{"formula": "tetragonal Pt₈In₂As", "sg": "P4/mmm, No. 123", "case": "point defect Ag_Pt (site 3 of 3), 6.25% Ag-doped", "xc": "PBEsol", "D(E) averaged from about 0.4 eV below to about 0.4 eV above E_F [states/eV per atom]": 0.363}
{"formula": "2H-WSe₂", "case": "point defect Cuᵢ⁰, selenium-rich, 24 atoms/cell", "xc": "PBE+D3(BJ)", "E_f [eV]": 2.1}
{"formula": "CoFe", "sg": "Cmmm", "case": "(100) surface, 7.1 Å film", "xc": "r²SCAN", "WF [eV]": 3.8}
{"formula": "tetragonal NaYBi(001) slab", "sg": "I4/mmm, No. 139", "case": "d_slab = 8.3 Å", "xc": "PBE", "remark": "doubtful: it includes the strain energy of another functional's geometry", "γ_surf [J m-2]": 0.2}
{"formula": "monoclinic ordered MoTe₀.₅S₁.₅", "sg": "Cm, No. 8", "case": "2D form, number of layers: 1", "xc": "PBE+D3(BJ)", "remark": "doubtful", "ionisation energy [eV]": 5.0}
{"formula": "tetragonal Na₂BrF(110) slab", "sg": "P4/mmm, No. 123", "case": "d_slab = 5.6 Å", "xc": "HSE06@PBE", "computed E_g [eV]": 6.2}
{"formula": "CdCl2-type NiCl₂", "case": "2D form, 2-layer-thick film", "xc": "PBE", "magnetic moment per atom [μ_B/atom]": 0.7}
{"formula": "tetragonal RuNiAl₃(110) slab", "sg": "I4mm, No. 107", "case": "d_slab = 4.3 Å", "xc": "r²SCAN", "D(E) averaged from about 0.2 eV below to about 0.2 eV above E_F [states/eV per atom]": 0.534}